SnBaO2 (space group P2_1/c), hole-type charge carriers by HSE06 + SOC => Seebeck coefficient at 300 K (doping 1e+18 per cm³) 540 μV/K, Seebeck coefficient at 300 K (doping 1e+19 per cm³) 342 μV/K, Seebeck coefficient at 300 K (doping 1e+20 per cm³) 154 μV/K, Seebeck coefficient at 300 K (doping 1e+21 per cm³) 40 μV/K
Li3NbO4 (lithium orthoniobate) (space group I-43m), O 1s photoelectron line, reference: IrO2, in space group 136 by r2SCAN => binding energy from the valence band top 527.71 eV, binding energy shift -2.29 eV, initial state part of the shift -3.95 eV, screening part of the shift 1.66 eV
AlIn3F6 (space group Fmmm) by HSE06 + SOC => undoped Seebeck coefficient (900 K) -291 μV/K
benitoite-type TiBaGe3O9 by r2SCAN (remark: signs depend on the cell's orientation) => ions' part of the Pockels coefficient (r22) -1.30 pm/V
HfNaCsO3 (space group Cmcm) by r2SCAN => vibrational free energy (50 K) 50 meV/atom, vibrational free energy (100 K) 46 meV/atom, vibrational free energy (200 K) 30 meV/atom, vibrational free energy (298 K) 6 meV/atom, vibrational free energy (600 K) -109 meV/atom, vibrational free energy (1000 K) -318 meV/atom
Zn3As2O6 (zinc orthoarsenite) (space group Pbam) by r2SCAN (remark: without LO-TO splitting) => top optical phonon 801 cm⁻¹
PtP2O7 (space group P21/c), electrons by HSE06 + SOC => Seebeck coefficient at 300 K (doping 1e+18 per cm³) -558 μV/K, Seebeck coefficient at 300 K (doping 1e+19 per cm³) -360 μV/K, Seebeck coefficient at 300 K (doping 1e+20 per cm³) -166 μV/K, Seebeck coefficient at 300 K (doping 1e+21 per cm³) -65 μV/K
MnSeS (space group R3m), at 600 K by r2SCAN+rVV10 => lattice thermal conductivity (a) 17 W/(m K), lattice thermal conductivity (b) 17 W/(m K), lattice thermal conductivity (c) 1.1 W/(m K)
La2Ti2O7 (space group Cmc21), electrons by r2SCAN + SOC => Seebeck coefficient at 900 K (doping 1e+18 per cm³) -749 μV/K, Seebeck coefficient at 900 K (doping 1e+19 per cm³) -550 μV/K, Seebeck coefficient at 900 K (doping 1e+20 per cm³) -354 μV/K, Seebeck coefficient at 900 K (doping 1e+21 per cm³) -167 μV/K
CrCu2S4 (space group I-42m), hole-type charge carriers by r2SCAN + SOC (remark: The undoped crystal's own electrons and holes change the coefficient by 10 μV/K or more up to 10¹⁹ per cm³ at 600 K and up to 10²⁰ at 900 K, and the second set's often at heavier doping and lower temperature too. Those values hang on the gap, and on giving electrons and holes the same relaxation time. r2SCAN usually makes a gap too narrow. HSE06 gives these bands a gap of 1.15 eV) => Seebeck coefficient at 900 K (doping 1e+18 per cm³) 190 μV/K, Seebeck coefficient at 900 K (doping 1e+19 per cm³) 207 μV/K, Seebeck coefficient at 900 K (doping 1e+20 per cm³) 267 μV/K, Seebeck coefficient at 900 K (doping 1e+21 per cm³) 146 μV/K
HfOS (space group P213), at 300 K by r2SCAN => lattice thermal conductivity 9.0 W/(m K), isotopically pure lattice thermal conductivity 9.1 W/(m K), lattice thermal conductivity in 100 nm grains 5.4 W/(m K), lattice thermal diffusivity 4.0 mm²/s, isochoric heat capacity 2.25 MJ/(m³ K), heat capacity weighted anharmonic linewidth percent of frequency 0.77
FeMnSe2 (space group P-4m2) by r2SCAN+rVV10 => mean on site force constant (Mn) 132 N/m, mean on site force constant (Fe) 117 N/m, mean on site force constant (Se) 122 N/m